Simulation summary

RPBE-D3(0) on r²SCAN+rVV10 geometries predicts that one Si atom on free-standing graphene with a divacancy whose 4 rim atoms are replaced by N (remark: barely checked against measurements) has an adsorption energy at the most favorable site (isolated-atom reference, positive if exothermic) of 5.98 eV and a deepest-site energy with respect to the adsorbed atom on the undefected layer of -5.55 eV.